DFT results

transition-state theory on HSE06-D3(BJ)//r2SCAN+rVV10 with a ωB97M-V cluster correction predicts that the reaction O-Zr(NEtMe)2(OH)* + H2O → O-Zr(NEtMe)(OH)2* + HNEtMe (co-reactant's ligand exchange; following O-H* + Zr(NEtMe)4 → O-Zr(NEtMe)3* + HNEtMe and then O-Zr(NEtMe)3* + H2O → O-Zr(NEtMe)2(OH)* + HNEtMe; the grafted Zr is bonded to one O and one OH of the surface) on α-cristobalite SiO2(101) with 4.9 single silanols per nm² (1.63 nm² cell) (remark: r2SCAN+rVV10 missed its lab check on barriers) has a log10(r/s⁻¹) per free site from the gas at 1 Torr and 300 °C of 4.8, a log10(r/s⁻¹) per free site from the gas at 1 Torr and 400 °C of 4.3, a log10(k/s⁻¹) from the adsorbed state at 100 °C of 7.8, a log10(k/s⁻¹) from the adsorbed state at 200 °C of 8.7, a log10(k/s⁻¹) from the adsorbed state at 300 °C of 9.2 and a log10(k/s⁻¹) from the adsorbed state at 400 °C of 9.6.
transition-state theory on RPBE//r2SCAN+rVV10 predicts that the etch step (*Ge)2(*GeF)GeF + NH3(g) → (*Ge)2(*GeF)Ge(NH2) + HF(g) (NH3 replacing F) on germanium (100) surface in the 2×1 reconstruction with one fluorine atom at each end of every dimer (1.28 nm² cell) (remark: r2SCAN+rVV10 missed its lab check on barriers; a lower path may exist; the products lie above the transition state) has a log10(r/s⁻¹) for barrier crossing per vacant site from the gas at 1 Torr and 600 °C of 1.1, a log10(k/s⁻¹) for barrier crossing from the adsorbed state at 25 °C of 6.8 and a log10(k/s⁻¹) for barrier crossing from the adsorbed state at 250 °C of 9.1.
transition-state theory on rev-vdW-DF2//r2SCAN+rVV10 gives the etch step Cl2(g) → Cl (on a further Si) + Cl (on a further Si), with the surface's Si-Si and Si-Si parted, and Si-H formed (the first reaction of Cl2 near the Si-Si back bond of (*Si)2SiCl2; once the site has reacted with 1 HCl) on H-terminated Si(111) with one H per top-layer Si atom (1.15 nm² cell) (remark: r2SCAN+rVV10 missed its lab check on barriers; another bond may react more easily) a log10(rate/s⁻¹) per free site, from the gas at 1 Torr and 25 °C of -1.7, a log10(rate/s⁻¹) per free site, from the gas at 1 Torr and 250 °C of 0.4, a log10(rate/s⁻¹) per free site, from the gas at 1 Torr and 600 °C of 1.7, a log10(k/s⁻¹) from the adsorbed state at 25 °C of 4.1, a log10(k/s⁻¹) from the adsorbed state at 250 °C of 7.9 and a log10(k/s⁻¹) from the adsorbed state at 600 °C of 9.9.